Calculated properties

We ran r2SCAN+U on monoclinic BiCoO(PO4) (P21/c) and found that its formation energy is -1.97 eV/atom.
When cubic NiIrSi (F-43m) is calculated with DFT-r2SCAN, the volume is 13.4 Å³/atom.